Calculated properties

## GaAl2P3 [Pmn21]
r2SCAN meta-GGA results
softest optical mode frequency at q = 0 (negative if unstable): 86.57 cm⁻¹
orientation-averaged phonon thermal conductivity at 300 K: 41.25 W/m·K
isotropic average of the lattice thermal conductivity tensor at 300 K in the absence of isotopic disorder: 42.07 W/m·K

## Al₆WO₁₂ [R3̄, rhombohedral], pressurized to 6 GPa
DFT (PBEsol) results
softest optical mode frequency at q = 0 (negative if unstable): 192.0 cm⁻¹
one-third of the trace of the high-frequency dielectric tensor: 4.281
isotropically averaged refractive index n(λ → ∞): 2.069
optical birefringence (extraordinary minus ordinary): -0.040

## WAs₂ [C2/m, monoclinic], uniaxial [010] strain of +3%
HSE06 hybrid DFT results
softest optical mode frequency at q = 0 (negative if unstable): 121.9 cm⁻¹

## TiCuZnIn [F4̄3m, cubic]
r2SCAN meta-GGA results
softest optical mode frequency at q = 0 (negative if unstable): 129.5 cm⁻¹

## Cu₃PS₄ [P4̄3m, cubic], constrained to the Cu₃PSe₄ lattice
DFT (PBEsol) results
softest optical mode frequency at q = 0 (negative if unstable): 61.11 cm⁻¹

## ZrTa2C2 [Immm]
DFT (PBEsol) results
softest optical mode frequency at q = 0 (negative if unstable): 156.7 cm⁻¹

## InAl4P3As2 [I-4m2]
PET-OMAD-S (machine-learned potential) results
softest optical mode frequency at q = 0 (negative if unstable): 51.87 cm⁻¹

## TiAl3-type VPd₃, -1% (001) biaxial strain
r2SCAN meta-GGA results
softest optical mode frequency at q = 0 (negative if unstable): 143.5 cm⁻¹

## SnSi₃Ge₄ [R3m, rhombohedral]
DFT (PBEsol) results
softest optical mode frequency at q = 0 (negative if unstable): 44.53 cm⁻¹
orientation-averaged phonon thermal conductivity at 300 K: 26.52 W/m·K
basal-plane (⊥ c) lattice thermal conductivity at T = 300 K: 32.94 W/m·K
isotropic average of the lattice thermal conductivity tensor at 300 K in the absence of isotopic disorder: 31.65 W/m·K

## LaSc2LuO6 [P3m1]
r2SCAN meta-GGA results
softest optical mode frequency at q = 0 (negative if unstable): 68.07 cm⁻¹
one-third of the trace of the high-frequency dielectric tensor: 4.577
isotropically averaged refractive index n(λ → ∞): 2.139
optical birefringence (extraordinary minus ordinary): -0.056

## RhPt₂Sn₂ [P3̄m1, trigonal]
DFT (PBEsol) results
softest optical mode frequency at q = 0 (negative if unstable): 44.69 cm⁻¹

## La2TiNbGe2 [P-4m2]
PET-OMat-S (machine-learned potential) results
softest optical mode frequency at q = 0 (negative if unstable): 76.35 cm⁻¹

## Pb₄SiGe₃ [P3m1, trigonal], -2.25% (101̄0) biaxial strain
SevenNet-0 (machine-learned potential) results
softest optical mode frequency at q = 0 (negative if unstable): 11.46 cm⁻¹

## InAl₃AsSb₃ [Amm2, orthorhombic]
r2SCAN meta-GGA results
softest optical mode frequency at q = 0 (negative if unstable): 48.01 cm⁻¹

## Sn₂Ge₂Se₃Te [Pm, monoclinic], +4.5% [010] uniaxial strain, lateral dimensions fixed
rVV10 results
softest optical mode frequency at q = 0 (negative if unstable): 20.48 cm⁻¹

## Nb₅Fe [P4/mmm, tetragonal]
r2SCAN meta-GGA results
softest optical mode frequency at q = 0 (negative if unstable): 67.41 cm⁻¹

## Ba₂SeS₂ [C2/m, monoclinic]
r²SCAN+D4 results
softest optical mode frequency at q = 0 (negative if unstable): 30.75 cm⁻¹
one-third of the trace of the high-frequency dielectric tensor: 5.609
isotropically averaged refractive index n(λ → ∞): 2.368

## Al₅AsSb₄ [R3m, rhombohedral], +3% [11̄00] uniaxial strain, lateral dimensions fixed
HSE06 hybrid DFT results
softest optical mode frequency at q = 0 (negative if unstable): 41.46 cm⁻¹

## InAl₃AsP₃ [Amm2, orthorhombic]
DFT (PBEsol) results
softest optical mode frequency at q = 0 (negative if unstable): 52.70 cm⁻¹
orientation-averaged phonon thermal conductivity at 300 K: 24.30 W/m·K
isotropic average of the lattice thermal conductivity tensor at 300 K in the absence of isotopic disorder: 24.34 W/m·K

## BaCaAg2As2 [P-3m1], +2% biaxial strain in the (11-20) plane
r2SCAN meta-GGA results
softest optical mode frequency at q = 0 (negative if unstable): 44.91 cm⁻¹

## IrPt4 [I4/m], -2% uniaxial strain along [110]
MACE-MPA-0 (machine-learned potential) results
softest optical mode frequency at q = 0 (negative if unstable): 89.53 cm⁻¹

## Na₈SF₆ [R3̄, rhombohedral], constrained to the Ag₈SF₆ lattice
DFT (PBEsol) results
softest optical mode frequency at q = 0 (negative if unstable): 23.91 cm⁻¹

## CrGa₂O₄ [P3̄m1, trigonal]
rVV10 results
softest optical mode frequency at q = 0 (negative if unstable): 69.37 cm⁻¹

## TaNb₂P₃ [Imm2, orthorhombic]
DFT (PBEsol) results
softest optical mode frequency at q = 0 (negative if unstable): 66.46 cm⁻¹

## Mo₃Al₅ [Cmmm, orthorhombic]
DFT (PBEsol) results
softest optical mode frequency at q = 0 (negative if unstable): 114.3 cm⁻¹
total EPC strength λ: 0.566
average distance an electron travels between collisions at 300 K: 3.144 nm

## Cd₄ZnSTe₄ [R3m, rhombohedral]
PET-OMAD-S (machine-learned potential) results
softest optical mode frequency at q = 0 (negative if unstable): 22.07 cm⁻¹
orientation-averaged phonon thermal conductivity at 300 K: 3.344 W/m·K
basal-plane (⊥ c) lattice thermal conductivity at T = 300 K: 3.523 W/m·K
isotropic average of the lattice thermal conductivity tensor at 300 K in the absence of isotopic disorder: 3.390 W/m·K

## Cu2ZnGeS2Te2 [Fmm2], at 4 GPa
PET-OMat-S (machine-learned potential) results
softest optical mode frequency at q = 0 (negative if unstable): 47.17 cm⁻¹

## AuAg2Zn [I4/mmm]
DFT (PBEsol) results
softest optical mode frequency at q = 0 (negative if unstable): 94.05 cm⁻¹
300 K lattice-scattering resistivity in the basal plane: 5.189 uOhm cm
300 K lattice-scattering resistivity along c: 5.059 uOhm cm
total EPC strength λ: 0.310
average distance an electron travels between collisions at 300 K: 17.48 nm

## Ca₃MoO₆ [R3, rhombohedral]
r2SCAN meta-GGA results
softest optical mode frequency at q = 0 (negative if unstable): 164.2 cm⁻¹
one-third of the trace of the high-frequency dielectric tensor: 4.168
isotropically averaged refractive index n(λ → ∞): 2.042
optical birefringence (extraordinary minus ordinary): -0.018

## MgHg₃Te₄ [P4̄m2, tetragonal]
WC results
softest optical mode frequency at q = 0 (negative if unstable): 23.71 cm⁻¹

## SrAu₄P₂ [R3̄m, rhombohedral]
HISS results
softest optical mode frequency at q = 0 (negative if unstable): -103.6 cm⁻¹

## Ca₂Pb₃Bi₂O₂ [P4̄m2, tetragonal]
HSE06 hybrid DFT results
softest optical mode frequency at q = 0 (negative if unstable): -75.05 cm⁻¹